Simulation summary

| formula | method | largest atomic moment [μB] | magnetisation [T] | size of the spin polarisation at Fermi level [%] | lead of parallel spins over the best other order [meV per magnetic atom] |
|---|---|---|---|---|---|
| orthorhombic perovskite VCaO₃ | r2SCAN | 0.82 | 0.22 | 100 | 12 |